DFT results

Q: What does DFT (PBEsol) give for the band of the Si-O stretch of OH bonded to Si (one mode per cell) at the reacting site after the step O-H* + GaMe3 → O-GaMe2* + CH4 on Q³ α-cristobalite SiO₂(101) surface (4.9 SiOH nm⁻²) (cell area 1.6 nm²) (remark: the product may have lower forms)?
A: The mean length of the bonds involved in the stretch is 1.639 Å.